Task: estimate the PBEsol result for a (10-10) slab of Mg3Y3Ir2Au [P-62m, #189] (d_slab = 6.4 Å).
Answer: average DOS within approximately ±0.2 eV of the Fermi level 0.591 states/eV per atom

Q: What does r²SCAN give for a (010) slab of Ti5MoC6 [C2/m, #12] (d_slab = 9.1 Å)?
A: The average DOS within approximately ±0.2 eV of the Fermi level is 0.414 states/eV per atom.

Q: What does r²SCAN give for the (100) surface of FePtCu2 [I-4m2] (7.4 Å film)?
A: The average DOS within approximately ±0.2 eV of the Fermi level is 0.628 states/eV per atom, the electron spin polarization in an energy window around E_F is -54.68 % and the largest local magnetic moment (spin contribution) is 3.437 μ_B.

Q: What does PBEsol+SOC give for a film with its surfaces parallel to the (001) planes of HfNb6Mo2 (~9 Å thick, indexed on the ordered crystal's axes, outermost Nb replaced by V)?
A: The average DOS within approximately ±0.2 eV of the Fermi level is 1.210 states/eV per atom.

Q: What does PBEsol give for the (001) surface of YTiF6 [Fm-3m] (12.4 Å film)?
A: The average DOS within approximately ±0.2 eV of the Fermi level is 0.452 states/eV per atom, the electron spin polarization in an energy window around E_F is 100 % and the largest local magnetic moment (spin contribution) is 0.889 μ_B.

Q: What does PBEsol give for a (11-20) slab of Sc3HfC2S2 [P3m1, #156] (d_slab = 8.5 Å)?
A: The average DOS within approximately ±0.2 eV of the Fermi level is 0.254 states/eV per atom.

Q: What does HSE06 give for a (100) slab of Cu8GaAl2 [P-1, #2] (d_slab = 7.1 Å) (remark: doubtful)?
A: The average DOS within approximately ±0.2 eV of the Fermi level is 0.316 states/eV per atom.

Q: What does r²SCAN give for a (110) slab of Nb8Ni [I4/mmm, #139] (d_slab = 6.8 Å)?
A: The average DOS within approximately ±0.2 eV of the Fermi level is 1.159 states/eV per atom.

Task: estimate the LDA result for a (010) slab of PtPd5GeSi2 [Amm2, #38] (d_slab = 11.2 Å).
Answer: average DOS within approximately ±0.2 eV of the Fermi level 0.266 states/eV per atom

Q: What does PBEsol give for a film with its surfaces parallel to the (110) planes of LaPtAs (~7 Å thick, indexed on the ordered crystal's axes, outermost La replaced by Eu)?
A: The average DOS within approximately ±0.2 eV of the Fermi level is 1.075 states/eV per atom, the electron spin polarization in an energy window around E_F is 62.78 % and the largest local magnetic moment (spin contribution) is 6.765 μ_B.

Q: What does r²SCAN+SOC give for the (10-10) surface of PtB [P-3m1] (15.9 Å film)?
A: The average DOS within approximately ±0.2 eV of the Fermi level is 0.178 states/eV per atom.

Task: estimate the PBEsol result for the (001) surface of Ir2O2F3 [C2/c] (5.4 Å film).
Answer: average DOS within approximately ±0.2 eV of the Fermi level 0.732 states/eV per atom

Task: estimate the rev-vdW-DF2 result for a (110) slab of MoRh4 [I4/m, #87] (d_slab = 4.3 Å).
Answer: average DOS within approximately ±0.2 eV of the Fermi level 1.930 states/eV per atom

Q: What does r²SCAN give for TaPd2Au6 [C2/m, #12] (remark: doubtful)?
A: The average DOS within approximately ±0.2 eV of the Fermi level is 0.471 states/eV per atom.

Q: What does r²SCAN give for YbPb [P4/mmm, #123] (remark: doubtful)?
A: The average DOS within approximately ±0.2 eV of the Fermi level is 1.105 states/eV per atom and the average v_F is 3.614 10⁵ m/s.

Task: estimate the r²SCAN+rVV10 result for a (100) slab of MnAg3Se4 [I-42m, #121] (d_slab = 11.7 Å).
Answer: average DOS within approximately ±0.2 eV of the Fermi level 0.465 states/eV per atom, electron spin polarization in an energy window around E_F 44.11 % and largest local magnetic moment (spin contribution) 3.568 μ_B

Q: What does LDA give for a (100) slab of Zr2ZnAl [I4/mmm, #139] (d_slab = 6.4 Å)?
A: The average DOS within approximately ±0.2 eV of the Fermi level is 1.061 states/eV per atom.

Task: estimate the r²SCAN result for a (111) slab of NbW [Fd-3m, #227] (d_slab = 18.5 Å).
Answer: average DOS within approximately ±0.2 eV of the Fermi level 0.745 states/eV per atom

Task: estimate the r²SCAN+D3(BJ)-ATM result for the (110) surface of Ti3Ru2 [P4/mmm] (4.3 Å film).
Answer: average DOS within approximately ±0.2 eV of the Fermi level 0.717 states/eV per atom

Task: estimate the PBEsol result for Ti4MnIr [P4/mmm, #123].
Answer: average DOS within approximately ±0.2 eV of the Fermi level 1.239 states/eV per atom, electron spin polarization in an energy window around E_F -6.97 % and largest local magnetic moment (spin contribution) 0.164 μ_B

Task: estimate the MS-PBEl result for a (101) slab of Mg2Pd [I4/mcm, #140] (d_slab = 10.5 Å).
Answer: average DOS within approximately ±0.2 eV of the Fermi level 0.424 states/eV per atom

Task: estimate the WC result for a (0001) slab of Ir3Rh [P63/mmc, #194] (d_slab = 11.0 Å).
Answer: average DOS within approximately ±0.2 eV of the Fermi level 1.377 states/eV per atom

Q: What does HSE12s give for TaW2Mo4 [Cm, #8]?
A: The average DOS within approximately ±0.2 eV of the Fermi level is 0.365 states/eV per atom.

Q: What does HSE06 give for ScZrTiAl [P4/nmm, #129]?
A: The average DOS within approximately ±0.2 eV of the Fermi level is 0.682 states/eV per atom.